{"compound": "CoSi2", "space_group": "Fm-3m", "system": "(111) cleavage through a layer of substitutional Sn on Si sites, fluorite (C1) structure, 2.05 Sn atoms/nm², i.e. 1 per 4 primitive cells of the cleavage plane, no net charge in the cell, fracture between atomic planes separated by 1.53 Å, both surfaces terminated by Si", "method": "RPBE on rescaled r2SCAN geometries", "remark": "not checked against measurements", "rigid ΔW_sep per Sn atom (doped minus pure crystal) [eV]": -1.18, "maximum traction under rigid separation (estimated at the r2SCAN peak-traction opening) [GPa]": 21.8, "peak traction change Δσ_max/σ_max,0 relative to the pure crystal (estimated at the r²SCAN peak opening) [%]": -13.3}